N3TiZr2 in Immm, orthorhombic, isolated F solute atom; r2SCAN; E_sol(F_N): -3.28 eV; heat of solution of fluorine on the nitrogen sublattice at the solubility limit: 1.53 eV; volume change per F atom substituting for N: 4.1 Å³
eta-N3Ta2 in Pnma, orthorhombic, isolated F solute atom; PBEsol; E_sol(F_N): -2.85 eV; heat of solution of fluorine on the nitrogen sublattice at the solubility limit: 0.58 eV; volume change per F atom substituting for N: 3.1 Å³